Simulation summary

When As on Se's site in LiPb3SiSe4Cl3 (space group P63) is calculated with DFT (r2SCAN), the RT width of the acceptor PL band is 0.38 eV.
When NaLi2Gd2AlSi2O8F4 (space group Ibca) is calculated with hybrid DFT (HSE06) (remark: the magnetic order is undecided), the largest atomic magnetic moment is 6.87 Bohr magnetons, the μ0M is 0.00 T and the energy of the lowest non-ferromagnetic order relative to the ferromagnetic state is 0.0 meV per magnetic atom.
We ran r²SCAN+rVV10 on CdMg₂Te₃ (space group Cmc2₁) and found that its B0 is 40 GPa.
We ran DFT (r2SCAN) on Cu₂Rb₂TeS (space group Immm) and found that its E_f is -0.70 eV/atom.
When the Nb₂Sc₆C₇ (211̄) surface (space group C2) is calculated with DFT (r2SCAN), the surface formation energy is 1.73 J/m².
We ran DFT (r2SCAN) on Al₂AgNaF₈ (space group Amm2) and found that its volume is 12.3 A^3/atom.
We ran DFT (r2SCAN) on W₂MnNaO₈ (space group P1̄) and found that its shear modulus μ is 49 GPa and its E is 125 GPa.
We ran r²SCAN+rVV10 on NiLu₂Sb₂ (space group I4̄2d) and found that its density is 9.36 g/cm^3, its E_compound − E_competing phases is 34 meV atom⁻¹, its cohesive energy is 4.97 eV/atom and its DOS at EF is 0.15 per eV per atom.
When Ga₈SbBr₈Cl₇ (space group P2) is calculated with rev-vdW-DF2, the density is 3.61 g/cm^3.
When W₁₇FeS₃₆ (space group Amm2) is calculated with r²SCAN+rVV10 (remark: the magnetic order is undecided), the net magnetic moment μ is 0.04 Bohr magnetons per atom.
We ran G₀W₀@r²SCAN on CsBa3(CN2)(N3)F4 (space group Cmme) and found that its theoretical G₀W₀ gap is 5.62 eV.
We ran derived from HSE06, and from the study of a defect (r²SCAN, against HSE06's band edges) on interstitial H in Sc2W3O12 (space group Pbcn) and found that its energy of formation of singly positively charged hydrogen with the Fermi energy at the hydrogen donor level is 2.06 eV.
We ran DFT (r2SCAN) on the NbSnO₃F (100) surface (space group Pna2₁) and found that its E_vac − E_VBM is 6.30 eV.
When the Al₄Co₅Fe (110) surface (space group P4/mmm) is calculated with DFT (r2SCAN) (remark: on (110), O next to Al and Co, H to Co), the H₂O dissociated-state energy with the fragments next to each other (r2SCAN meta-GGA) is -1.44 eV.
We ran DFT (r2SCAN) on TiMg₂GeO₆ (space group R3) and found that its net magnetic moment μ is 0.00 Bohr magnetons per atom.
We ran DFT (r2SCAN) on La2Zr2O5S2 (space group I4/mmm) and found that its shear modulus μ is 53 GPa and its E is 139 GPa.
When Pt₂₀OsNi₁₅Co₄ (space group I4/m) is calculated with DFT-PBEsol, the net magnetic moment μ is 0.58 Bohr magnetons per atom.
We ran DFT (r2SCAN) on a dilute O impurity in Sc₂C (space group Fd3̄m) and found that its solution energy of O on the C site is -6.88 eV, its C-site substitutional solution enthalpy of O at solute saturation is -0.02 eV and its O_C defect relaxation volume ΔV_rel is -7.0 Å^3.
We ran DFT (r2SCAN) on Mn3Co2As5 (space group P63/mmc) and found that its largest atomic magnetic moment is 3.71 Bohr magnetons, its modulus of the electron spin polarization P(EF) is 30 % and its energy of the lowest non-ferromagnetic order relative to the ferromagnetic state is 12 meV per magnetic atom.
We ran r²SCAN+rVV10 on the anti-K2NiF4-type Sr₄Sb₂O (001) surface and found that its surface formation energy is 0.52 J/m².
We ran r²SCAN+rVV10 on the RbGeCl₃ (010) surface (space group Pna2₁) and found that its E_vac − E_VBM is 5.70 eV.
When Ga₂MgGeP₄ (space group Pmn2₁) is calculated with hybrid DFT (HSE06), the theoretical direct gap Eg^dir is 2.18 eV and the theoretical band gap in the presence of spin-orbit coupling is 2.05 eV.
When Na6(CO3)2S (space group P-1) is calculated with DFT (r2SCAN), the E_f is -1.67 eV/atom.
When TiO₂ (space group I4/m) is calculated with DFT-PBEsol, the B0 is 145 GPa. In the lab, TiO2 (phase not stated) shows a bulk modulus of 215 GPa.